First-principles data

crystal & space group & case & theory & remark & result \\
\hline
zinc-blende InSb & F$\bar{4}$3m & Ru in an interstitial position & HSE06 & a lower state may be missing; the guest may have taken a host atom's site; this method missed its lab check & highest stable defect charge state 1 e; lowest stable charge state q 0.00 e \\
Si-Si bond cleavage in SiH$_2$(OH)-SiF$_3$ (a cluster model of silicon) by F⁻ in aqueous solution & - & microsolvated by 3 extra waters, 1 mol/L etchant, associative route & ωB97M-V/C-PCM//B3LYP-D4 & this method missed its lab check; no saddle was found, so a constrained structure stands in for it; in ωB97M-V/SMD it lies below a neighboring minimum, so is no barrier from that side & Gibbs energy of the third activated complex (Si-O bond forming) minus the summed Gibbs energies of the individual reactants at 25 °C -14.5 kJ/mol \\
B4 OZn & - & substitutional Co impurity at the Zn site, ground-state structure at each charge state q & HSE06 & not checked against measurements & charge-state transition level (+/0) referenced to the VBM 1.10 eV; dε(+1/0)/dP, referenced to the VBM -4 meV/GPa; pressure coefficient of E$_C$ − ε(+1/0) 21 meV/GPa \\
the gas-phase dissociation ZrMeCl⁺ → ZrMe⁺ + Cl & - & - & ωB97M-V//ωB97X-D3(BJ) & not checked against measurements & D(0 K) 4.74 eV \\
Cu & Fm$\bar{3}$m & substitutional P-S pair (both on Cu sites), 108-site supercell, 3.14 Å apart, on lattice sites 2.53 Å apart, sharing no host neighbours & RPBE on rescaled r2SCAN geometries & the same calculation in r2SCAN missed its lab check on indium's pairs in Cu and Ag & binding energy of the complex (positive if association is favoured) 0.161 eV \\
H$_3$PO$_4$-promoted Si–N hydrolysis of the silicon nitride model cluster Si(NH$_2$)$_2$F-NH$_2$ in water & - & microsolvated by 3 extra waters, 1 mol/L etchant, associative route & PBE0-D3(BJ)/SMD//B3LYP-D4 & this method missed its lab check; the change with temperature is unreliable; ωB97M-V's Si-N barriers are far below those from measured etch rates & lg(k/s⁻¹) per bond from Eyring theory at 80 °C and c(etchant) = 1 mol/L -1.6; lg(k/s⁻¹) per bond from Eyring theory at 160 °C and c(etchant) = 1 mol/L 1.0 \\
AlN(0001), with NH2 on three in four of the top Al atoms and NH3 on the rest & - & reaction N-H* + Hf(MeCp)2Me(OMe) → N-Hf(MeCp)2Me* + MeOH (with that N pulled off the surface, so that the unit has no bond to the surface; Hf(MeCp)2Me(OMe) = methoxo(methyl)bis(methylcyclopentadienyl)hafnium), 1.00 nm² cell & ωB97M-V//r2SCAN+rVV10 & not checked against measurements; a product has no bond to the surface, and might desorb; the polar slab has an unscreened field & ΔE$_{rxn}$ (separated reactants → adsorbed products) 1.04 eV; energy of the separated products relative to the separated reactants 1.56 eV; desorption energy of the gaseous by-product 0.53 eV \\
α-quartz O$_2$Si & - & substitutional Nb impurity at the Si site, charge 0, spin 1/2, about C2 symmetry, nucleus: O with 1 Si at 1.61 Å and 1 Nb at 1.89 Å, 1.89 Å from the atom with the most spin, mean of 2 alike & DD-PBE0 on HSE06 geometries & - & isotropic ¹⁷O HFCC 1.22 MHz; anisotropic ¹⁷O hyperfine coupling constant b (A∥ = a + 2b) -7.19 MHz; ¹⁷O quadrupolar coupling constant C$_Q$ -3.16 MHz; Voronoi spin population of the atom 0.052 electrons \\
amorphous oxide with a metal composition of In:Ga:Zn = 1:1:4 & - & O atom (bonded to 2 Ga and 2 Zn; 3.17 Å from the defect) at an O vacancy (charge 0; the missing O was bonded to 1 In, 1 Ga and 2 Zn; nearest metals Ga at 1.6 Å, Zn at 1.7 Å, In at 2.4 Å, Zn at 2.6 Å and Zn at 3.3 Å) & HSE06 on r2SCAN geometries & such values missed their lab check; a learned potential made the glass & C_Q(¹⁷O) 2.78 MHz \\
(Ga, F) co-substituted perovskite CaTiO$_3$ (1 Ga on Ti sites and 1 F on O sites per 8 formula units) & - & minimum-energy configuration among those examined, symmetry P1, at zero applied stress & r2SCAN+rVV10 & not checked against measurements & O character of the VBM 0.94; Ti contribution to the conduction band minimum 0.94; O contribution to the conduction band minimum 0.05 \\
2H-Se$_2$W & - & substitutional Ru impurity at the W site & DD-RSH-CAM & - & highest stable defect charge state 1 e \\
Ga$_{12}$Lu$_4$Pd & Im$\bar{3}$m & structure optimized with r2SCAN & HSE06 & - & ballistic conductance per unit area across the (001) plane 0.251 ×10¹⁵ S/m²; ballistic conductance per unit area across the (110) plane 0.252 ×10¹⁵ S/m²; ballistic conductance per unit area across the (111) plane 0.258 ×10¹⁵ S/m² \\